Ga dangling bond with three N back-bonds plus an added O atom near the interface between SiO2 and the polar faces of Al0.25Ga0.75N, site in Al0.25Ga0.75N, distance to interface 1 = 0.6 Å, Al0.25Ga0.75N(0001) metal face next to SiO2 by HSE06 (remark: one site in one model; the site was built around H, so may be tight; a lower structure may be missing; the passivant also bonds to other atoms; not checked against measurements) => passivation reaction energy (negative if exothermic) exchanging atoms with O2 molecules (Fermi level at mid-gap of Al0.25Ga0.75N) -0.94 eV, passivation reaction energy (negative if exothermic) from H2O, releasing H2 (Fermi level at mid-gap of Al0.25Ga0.75N) 1.68 eV
a Si dangling bond (backed by two N and one O) with added O near the interface of Si2N2O on Si(001), 3.4 Å into the amorphous Si2N2O from interface 2 by r2SCAN (remark: one site in one model; the site was built around H, so may be tight; a lower structure may be missing; the passivant also bonds to other atoms; not checked against measurements) => passivation reaction energy (negative if exothermic) exchanging atoms with O2 molecules (Fermi level at mid-gap of Si) -3.43 eV, passivation reaction energy (negative if exothermic) from H2O, releasing H2 (Fermi level at mid-gap of Si) -0.95 eV